DFT results

Task: estimate the r2SCAN+rVV10 result for Ba6SeS5 (space group No. 12) (at 600 K).
Answer: lattice thermal conductivity 2.6 W/(m K), isotopically pure lattice thermal conductivity 2.6 W/(m K), lattice thermal conductivity in 100 nm grains 1.7 W/(m K), lattice thermal diffusivity 2.1 mm²/s, isochoric heat capacity 1.24 MJ/(m³ K) and heat capacity weighted anharmonic linewidth percent of frequency 5.4

Q: What does r2SCAN+rVV10 give for LiSb2F7 (space group No. 62)?
A: The rms displacement at 298 K (Li, a) is 0.138 Å, the rms displacement at 298 K (Li, b) is 0.120 Å, the rms displacement at 298 K (Li, c) is 0.134 Å, the rms displacement at 298 K (Sb, a) is 0.109 Å, the rms displacement at 298 K (Sb, b) is 0.097 Å and the rms displacement at 298 K (Sb, c) is 0.111 Å.

Q: What does r2SCAN+U give for K4MnMo4O15 (space group P-3) (at 300 K)?
A: The frequency below which heat is carried in 100 nm grains (50%) is 35 cm-1 and the frequency below which heat is carried in 100 nm grains (90%) is 156 cm-1.

Q: What does r2SCAN+rVV10 give for Sr2InSbS5 (space group Cmc21) (remark: has imaginary modes; without LO-TO splitting)?
A: The highest zone-center phonon is 360 cm⁻¹.